First-principles data

Q: What does r2SCAN meta-GGA give for MgZn2SSe2 (space group I-4m2, #119) (biaxially strained by +1% in the (100) plane)?
A: The volume is 23.0 Å³ per atom.